DFT results

The (0 0 1) surface of Mg-Au-Ga compound Mg₅Au₆Ga (space group Immm) (20.8 Å thick film) was studied in r2SCAN, where its mean distance to the nearest neighbour equals 2.781 Å, its distance between the film's outermost nuclei equals 18.71 Å and its shortest distance between two atoms equals 2.729 Å. Y₈FeSb₃TeSe₃ (space group C2/m) was studied in SG4, where its density of states within about 0.4 eV of the Fermi level equals 0.544 states/eV per atom. Ge₇SbSSe₆Te (space group P1) (distant dopant pair) was studied in HSE06 (remark: doubtful: it includes the strain energy of another functional's geometry), where its interaction energy of the pair (negative for attraction) equals -0.045 eV. the Nb-W-Mo compound NbW₂Mo (space group F4̄3m) was studied in HSE12, where its computed band gap equals 0.00 eV. Within PBEsol, Nb₂TiVS₂O₆ (space group Amm2) is found to have a density of states within about 0.4 eV of the Fermi level of 0.412 states/eV per atom, a spin polarisation near the Fermi level of 67.76 %, a highest zone-centre vibration of the computed cell of 670.4 cm⁻¹ and a largest spin moment on one atom of 1.244 μB. The Bᵢ[0] defect in indium sulfide (In₃S₄) (space group P1̄) (35-atom simulation cell, In-rich chemical potentials) was studied in mBEEF (remark: doubtful: it includes the strain energy of another functional's geometry), where its defect formation energy equals 1.51 eV. TiRu2RhAl2 (space group P4mm) was studied in LAK, where its computed band gap equals 0.00 eV. The (0 1 0) surface of tungsten molybdenum germanide (WMoGe₄) (space group Cmmm) (8.2 Å thick film) was studied in HSE06, where its work function equals 4.45 eV. Within r2SCAN, vanadium aluminum iron nitride (V₆AlFeN₂) (space group Amm2) is found to have a density of states within about 0.4 eV of the Fermi level of 0.815 states/eV per atom, a shear modulus (Hill average) of 84.03 GPa, a Young's modulus (Hill average) of 224.3 GPa, a highest zone-centre vibration of the computed cell of 631.1 cm⁻¹, an energy of mixing from V3FeN and V3AlN in the Cmcm structure of 10.49 meV/atom and a Poisson's ratio (Hill average) of 0.334. Within optB88-vdW, the Ta₂CN (112̄0) surface (space group P6̄m2) (4.5 Å thick film) (remark: doubtful: it includes the strain energy of another functional's geometry) is found to have a surface energy of 3.17 J/m2. Within HSE06, ZrTiNi₂InSb (space group Fdd2) is found to have a volume of 17.9 Å³/atom. Cs₂MgZnTl₂F₈ (space group Amm2) was studied in HSE06, where its energy of formation equals -2.66 eV/atom. Within HSE12, the Ba₂HgAsBi (1 0 0) surface (space group Cmc2₁) (7.2 Å thick film) is found to have a computed band gap of 1.33 eV. Within HSEsol, Mg2HgZn2Se5 (space group I-4m2) is found to have a computed band gap of 1.76 eV. The (1 0 0) surface of Ag-Al compound Ag₇Al (space group I4/mmm) (10.1 Å thick film) was studied in PBEsol, where its work function equals 4.36 eV. Within r2SCAN, the Ga_Zn defect in Zr-Pd-Zn-Al compound Zr₃Pd₃Zn₂Al (space group Cm) (substituted fraction x = 1/12) is found to have a density of states within about 0.4 eV of the Fermi level of 0.608 states/eV per atom. The (0001) surface of Mg-Ag-In compound MgAg₃In₃ (space group R3̄) (11.1 Å thick film) was studied in r2SCAN, where its work function equals 4.22 eV. Within HSE06, Mg2Y3Au3In (space group Amm2) is found to have a density of states within about 0.2 eV of the Fermi level of 0.551 states/eV per atom. Within PBEsol, the (0 1 0) surface of scandium titanium nitride (ScTi₂N₂) (space group Immm) (8.2 Å thick film) is found to have a surface energy of 1.90 J/m2. An ultrathin sheet of Sn₃S₂Se₄ (space group C2/m) (1L) was studied in HSE06@PBE, where its computed smallest direct gap equals 1.618 eV. Within r2SCAN, the (0 1 0) surface of lanthanum scandium carbide (LaScC) (space group Pmmn) (4.6 Å thick film) is found to have a surface energy of 0.94 J/m2. Within PET-OMAD-S (machine-learned potential), the Ag_In defect in Y-Rh-In compound Y₃Rh₃In₂ (space group P6₃/mcm) (substituted fraction x = 1/8) is found to have a substitution energy of 0.73 eV. Within PBEsol, a sheet of TaSn3S6Se2 is found to have a density of states within about 0.4 eV of the Fermi level of 0.168 states/eV per atom. Within vdW-DF3-opt1, the (100) surface of HfCuGe2 (space group P4/nmm) (7.5 Å film) is found to have a work function of 4.58 eV. Within r2SCAN+rVV10, the (0 1 0) surface of zinc vanadium oxide (ZnVO₃) (space group Cmcm) (10.2 Å thick film) is found to have a net moment of 0.20 μB/atom. calcium vanadium oxide (CaV₄O₈) (space group P1) was studied in r2SCAN, where its density of states within about 0.4 eV of the Fermi level equals 0.286 states/eV per atom, its spin polarisation near the Fermi level equals 99.82 % and its largest spin moment on one atom equals 1.556 μB. The Ir_Ni defect in awaruite (Ni₃Fe) (substituted fraction x = 1/24) was studied in N12 (remark: doubtful), where its net spin moment of the cell equals 35.71 μB. The (0 1 0) surface of calcium yttrium telluride (CaY₂Te₃) (space group Immm) (6.1 Å thick film) was studied in r2SCAN, where its mean distance to the nearest neighbour equals 3.084 Å, its distance between the film's outermost nuclei equals 3.797 Å and its shortest distance between two atoms equals 3.064 Å. Within PET-OMat-S (machine-learned potential), Zr₅TeS₃ (space group Cm) is found to have an energy of formation of -1.19 eV/atom. Within HSE06, the (101̄0) surface of silver lead manganese chloride (Ag₂PbMnCl₆) (space group R3̄) (7.7 Å thick film) is found to have a computed band gap of 4.29 eV. Within HSE06, the delafossite RhPdO₂ (101̄0) surface (4.4 Å thick film) is found to have a density of states within about 0.2 eV of the Fermi level of 0.297 states/eV per atom. Cd substituting for Zn in stannite Cu2ZnGeS4 (space group I-42m) (1 in 5) was studied in PET-OMat-S (machine-learned potential), where its substitution energy equals 0.38 eV.